Calculated properties

ordered Rb0.5Li2.5Bi [P3m1] / HSE06 hybrid DFT / theoretical minimum direct energy gap: 0.271 eV
Mg2Cd3S5 [R-3m], +2% biaxial strain in the (10-10) plane / DFT-LDA / theoretical minimum direct energy gap: 1.059 eV